DFT results

[N12] Al2 Cu3 Y1 (Cmmm, No. 65): density of states within about 0.4 eV of the Fermi level = 0.401 states/eV per atom
[LDA] Cd3 S2 Se2 Te2 Zn3 (Pm, No. 6): calculated band gap = 0.15 eV
[HSE06] Ba1 C2 F2 O6 Pb2 (R-3m, No. 166), 2D slab, N = 2 layers: calculated band gap = 4.93 eV
[r2SCAN] Mo2 O8 W1 (P-3m1, No. 164) (remark: doubtful: it includes the strain energy of another functional's geometry): energy of formation = -2.09 eV per atom
[LDA] Ag1 S1 Sb1 (Pnma, No. 62), (100) face, t_film = 18.5 Å: electron affinity = 4.67 eV
[rMS-RPBEl] AlOCl (Pca21): calculated band gap = 4.91 eV
[MACE-MPA-0 (machine-learned potential)] C1 S2 Se1 Y4 (P2/m, No. 10): shear modulus (Hill average) = 58.80 GPa, Young's modulus (Hill average) = 144.9 GPa, Poisson's ratio (Hill average) = 0.232
[PBEsol] Pd3 Se2 (Cmcm, No. 63), bromine substituting for selenium (Br_Se) (8-fold site), 1 out of 12: substitution energy = 0.46 eV
[rev-vdW-DF2] Ca1 P1 Pt1 (P63/mmc, No. 194), (11-20) face, t_film = 6.0 Å (remark: doubtful: it includes the strain energy of another functional's geometry): surface energy = 1.40 J/m²
[r2SCAN] Al1 As2 Ga3 P2 (P-4m2, No. 115), tellurium substituting for arsenic (Te_As), 1 out of 8: lattice constant a = 3.974 Å, lattice constant c = 11.12 Å, mean distance from the doped site to its 4 nearest neighbours = 2.670 Å, change in volume per atom = 1.953 %
[PBEsol] HfCu4Zn4 (I4/mmm), (100) surface, 8.4 Å film: work function = 4.64 eV
[PBEsol] C2 O6 Rb1 Tl1 (R-3, No. 148), neutral rubidium vacancy defect (v_Rb), 40-atom supercell, referenced to the pure elements: defect formation energy = 4.84 eV
[SCAN+rVV10] Bi2S3O12 (C2/c), Nb substituting for S (site 1 of 2), 1 in 6 (remark: doubtful: it includes the strain energy of another functional's geometry): substitution energy = -1.20 eV
[MACE-MPA-0 (machine-learned potential)] Ca2 Pb2 S1 Te3 (I4/mmm, No. 139): bulk modulus = 40 GPa
[HSE06] YCuAl (P-62m): density of states within about 0.4 eV of the Fermi level = 0.436 states/eV per atom
[BEEF-vdW] Hf2Zr2V3Fe3W2 (R3m) (remark: doubtful: it includes the strain energy of another functional's geometry): energy of formation = -0.12 eV per atom
[r2SCAN] Co1 P1 Te1 (P21/c, No. 14), (010) face, t_film = 14.4 Å: surface energy = 1.07 J/m²
[optB86b-vdW] ScHfIr2 (P4/mmm) (remark: doubtful): density of states within about 0.4 eV of the Fermi level = 0.525 states/eV per atom
[r2SCAN] Ag3 Au1 Zn8 Zr4 (Imm2, No. 44): energy of formation = -0.26 eV per atom
[GAM] Ca2ZrSnP2N2 (P2/m): volume = 18.3 Å³ per atom
[LDA] Ag2 Al6 As1 P3 Te4 (Fmm2, No. 42): calculated band gap = 0.57 eV
[HSE06] Al1 Cr1 N2 Ti4 (P-6m2, No. 187), (11-20) face, t_film = 7.3 Å (remark: doubtful): largest spin moment on one atom = 3.873 μB
[PET-OMat-S (machine-learned potential)] Hf1 Sc1 Sn1 (P4/nmm, No. 129), (100) face, t_film = 8.4 Å: surface energy = 1.46 J/m²
[TASK] Cd2 I7 Tl3 (Pbam, No. 55), (010) face, t_film = 22.1 Å: electron affinity = 2.95 eV